Computed values

compound, symmetry, case, theory, result
HgZn2In2O6, R3m, -, r2SCANh, computed minimum direct band gap 1.067 eV
ordered Mg0.25Cd0.75Se0.25Te0.75, R3m, shear strain of +1.2% between the [11-20] and [0001] directions, HSE06, computed E_gap 1.64 eV